compound	system	method	remark	result
indium gallium oxide (amorphous, 2 In per 1 Ga)	In atom (bonded to 6 O; 3.63 Å from the defect) at an O vacancy with one H 2.6 Å away (charge -1; as H on metal; the missing O was bonded to 3 In and 1 Ga; the metals nearest to the vacant site are In at 1.7 Å, Ga at 2.2 Å, In at 2.2 Å, Ga at 2.5 Å and Ga at 3.5 Å)	r2SCAN	such values missed their lab check, which had only other elements; a learned potential made the glass; metals trap two of the electrons, and in HSE06 such forms are almost never as stable as charge +1; the sign means little, as η is near 1	QCC C_Q for In-115 -77 MHz; electric field gradient asymmetry parameter 0.98
amorphous phase of In-Ga-Zn-O with 1:4:1 cation stoichiometry	In atom (bonded to 5 O at 2.08 to 2.27 Å), quenched, defect-free, sample ID 5	r²SCAN with semicore states	such values missed their lab check, which had only other elements; a learned potential made the glass; the sign means little, as η is near 1	QCC C_Q for In-115 -163 MHz
amorphous phase of In-Ga-Zn-O with 3:1:1 cation stoichiometry	In atom (bonded to 6 O at 2.15 to 2.41 Å), quenched, defect-free, sample ID 7	r²SCAN with semicore states	such values missed their lab check, which had only other elements; a learned potential made the glass	QCC C_Q for In-115 219 MHz
indium zinc oxide (amorphous, 5 In per 1 Zn)	In atom (bonded to 6 O at 2.04 to 2.42 Å), quenched, defect-free, sample ID 6	LAK on r²SCAN geometries	such values missed their lab check, which had only other elements; a learned potential made the glass	QCC C_Q for In-115 -291 MHz
amorphous In-Zn oxide (In:Zn = 2:1)	In atom (bonded to 6 O at 2.14 to 2.26 Å), defect-free, quenched sample 3	LAK on r²SCAN geometries	such values missed their lab check, which had only other elements; a learned potential made the glass	QCC C_Q for In-115 148 MHz
amorphous phase of In-Ga-Zn-O with 2:2:1 cation stoichiometry	In atom (bonded to 6 O; to 5 O without the defect; 2.98 Å from the defect) at interstitial H (charge +1; as a hydroxyl; nearest metals In at 2.7 Å, Zn at 2.9 Å, In at 3.0 Å, Zn at 3.0 Å and In at 3.0 Å)	LAK on r²SCAN geometries	such values missed their lab check, which had only other elements; a learned potential made the glass; includes a lasting rearrangement of the glass	QCC C_Q for In-115 -182 MHz
In₂O₃ in the amorphous phase	In atom (bonded to 5 O at 2.07 to 2.38 Å), quenched, defect-free, sample ID 5	r²SCAN with semicore states	such values missed their lab check, which had only other elements; a learned potential made the glass	QCC C_Q for In-115 314 MHz
amorphous In-Ga-Zn oxide (In:Ga:Zn = 2:1:1)	In atom (bonded to 6 O; 3.50 Å from the defect) at an O vacancy with one H 2.6 Å away (charge -1; as H on metal; the missing O was bonded to 2 In and 2 Zn; the metals nearest to the vacant site are Zn at 1.6 Å, In at 1.9 Å, In at 2.1 Å, Zn at 2.5 Å and Zn at 3.5 Å)	r2SCAN	such values missed their lab check, which had only other elements; a learned potential made the glass; metals trap two of the electrons, and in HSE06 such forms are almost never as stable as charge +1	QCC C_Q for In-115 170 MHz; electric field gradient asymmetry parameter 0.55
amorphous In-Ga-Zn oxide (In:Ga:Zn = 10:1:1)	In atom (bonded to 5 O; 3.00 Å from the defect) at an O vacancy holding one H (charge -1; as H on metal; the missing O was bonded to 3 In; nearest metals In at 1.8 Å, In at 2.2 Å, In at 2.2 Å, In at 2.9 Å and In at 3.6 Å)	r2SCAN	such values missed their lab check, which had only other elements; a learned potential made the glass; it may ionize in a larger cell; metals trap two of the electrons, and in HSE06 such forms are almost never as stable as charge +1	QCC C_Q for In-115 -93 MHz; electric field gradient asymmetry parameter 0.41
amorphous phase of In-Ga-Zn-O with 2:3:1 cation stoichiometry	In atom (bonded to 5 O; 3.81 Å from the defect) at interstitial H (charge +1; as a hydroxyl; nearest metals Ga at 2.3 Å, Zn at 2.5 Å, In at 2.6 Å, Ga at 3.0 Å and In at 3.2 Å)	HSE06 on r²SCAN geometries	such values missed their lab check, which had only other elements; a learned potential made the glass	QCC C_Q for In-115 314 MHz
amorphous In-Zn oxide (In:Zn = 1:3)	In atom (bonded to 6 O at 2.14 to 2.32 Å), defect-free, quenched sample 7	LAK on r²SCAN geometries	such values missed their lab check, which had only other elements; a learned potential made the glass	QCC C_Q for In-115 85 MHz
indium zinc oxide (amorphous, 1 In per 2 Zn)	In atom (bonded to 6 O; 2.56 Å from the defect) at interstitial H (charge -1; as a hydroxyl; nearest metals Zn at 2.3 Å, Zn at 2.5 Å, In at 2.6 Å, In at 2.6 Å and In at 2.8 Å)	LAK on r²SCAN geometries	such values missed their lab check, which had only other elements; a learned potential made the glass; it may ionize in a larger cell; metals trap two of the electrons, and in HSE06 such forms are almost never as stable as charge +1; includes a lasting rearrangement of the glass	QCC C_Q for In-115 65 MHz
amorphous In-Zn oxide (In:Zn = 1:1)	In atom (with a share of the trapped electrons; neighbours O at 2.15, 2.28, 2.28 and 2.30 Å; nearest metal In at 2.96 Å; 5.11 Å from the defect) at interstitial H (charge -1; as a hydroxyl; nearest metals Zn at 2.6 Å, Zn at 2.6 Å, In at 2.7 Å, In at 2.7 Å and Zn at 3.0 Å)	HSE06 on r²SCAN geometries	such values missed their lab check, which had only other elements; a learned potential made the glass; it may ionize in a larger cell; metals trap two of the electrons, and in HSE06 such forms are almost never as stable as charge +1; includes a lasting rearrangement of the glass; the sign means little, as η is near 1	QCC C_Q for In-115 -211 MHz; electric field gradient asymmetry parameter 0.94
amorphous In-Ga oxide (In:Ga = 1:2)	In atom (bonded to 5 O at 2.02 to 2.22 Å), defect-free, quenched sample 3	LAK on r²SCAN geometries	such values missed their lab check, which had only other elements; a learned potential made the glass	QCC C_Q for In-115 337 MHz
amorphous In-Ga-Zn oxide (In:Ga:Zn = 3:2:1)	In atom (bonded to 5 O at 2.11 to 2.21 Å), defect-free, quenched sample 6	r²SCAN with semicore states	such values missed their lab check, which had only other elements; a learned potential made the glass; the sign means little, as η is near 1	QCC C_Q for In-115 171 MHz
amorphous phase of In-Ga-Zn-O with 1:3:6 cation stoichiometry	In atom (bonded to 5 O at 2.00 to 2.31 Å), quenched, defect-free, sample ID 8	r²SCAN with semicore states	such values missed their lab check, which had only other elements; a learned potential made the glass	QCC C_Q for In-115 -413 MHz